First-principles data

[HSE06, on the structure from r2SCAN, of the electrons alone, at long wavelengths] GeSi3O8 (P3221): HSE06 birefringence = 0.011, n_HSE06 = 1.565
[HSE06, on the structure from r2SCAN, of the electrons alone, at long wavelengths] trigonal BaSr2O3 (P-3m1, no. 164): HSE06 birefringence = 0.001, n_HSE06 = 1.870
[HSE06, on the structure from r2SCAN+rVV10, of the electrons alone, at long wavelengths] cubic In3AlAs4 (P-43m, no. 215): HSE06 birefringence = 0.000, n_HSE06 = 3.223
[HSE06, on the structure from r2SCAN, of the electrons alone, at long wavelengths] monoclinic BaLaF5 (C2/c, no. 15): HSE06 birefringence = 0.024, n_HSE06 = 1.544
[HSE06, on the structure from r2SCAN, of the electrons alone, at long wavelengths] trigonal CaMg2N2 (P-3m1, no. 164): HSE06 birefringence = 0.092, n_HSE06 = 2.222
[HSE06, on the structure from r2SCAN, of the electrons alone, at long wavelengths] chalcopyrite LiGaTe2: HSE06 birefringence = 0.099, n_HSE06 = 2.528
[HSE06, on the structure from r2SCAN+rVV10, of the electrons alone, at long wavelengths] monoclinic CuAlSeS (Cc, no. 9): HSE06 birefringence = 0.029, n_HSE06 = 2.437
[HSE06, on the structure from r2SCAN, of the electrons alone, at long wavelengths] trigonal Ba2CaO3 (P-3m1, no. 164): HSE06 birefringence = 0.003, n_HSE06 = 1.910
[HSE06, on the structure from r2SCAN+rVV10, of the electrons alone, at long wavelengths] SrSn2O3 (Pnma): HSE06 birefringence = 0.041, n_HSE06 = 2.218
[HSE06, on the structure from r2SCAN, of the electrons alone, at long wavelengths] orthorhombic HfSnO4 (Cmmm, no. 65): HSE06 birefringence = 0.120, n_HSE06 = 1.991
[HSE06, on the structure from r2SCAN, of the electrons alone, at long wavelengths] orthorhombic Cs2ZrSe3 (Cmcm, no. 63): HSE06 birefringence = 0.362, n_HSE06 = 2.080
[HSE06, on the structure from r2SCAN+rVV10, of the electrons alone, at long wavelengths] orthorhombic Ba2SiO4 (Pnma, no. 62): HSE06 birefringence = 0.027, n_HSE06 = 1.804 [experiment: refractive index 1.83 (at 589 nm, greatest principal value)]
[HSE06, on the structure from r2SCAN+rVV10, of the electrons alone, at long wavelengths] Sn4SeS3 (P-1): HSE06 birefringence = 0.245, n_HSE06 = 3.550
[HSE06, on the structure from r2SCAN+rVV10, of the electrons alone, at long wavelengths] monoclinic AgBSe2 (C2, no. 5): HSE06 birefringence = 0.169, n_HSE06 = 2.748
[HSE06, on the structure from r2SCAN+rVV10, of the electrons alone, at long wavelengths] monoclinic BaGa2As2 (P21/c, no. 14): HSE06 birefringence = 0.430, n_HSE06 = 3.337
[HSE06, on the structure from r2SCAN, of the electrons alone, at long wavelengths] hexagonal Ca3GaN3 (P63/m, no. 176): HSE06 birefringence = 0.276, n_HSE06 = 2.301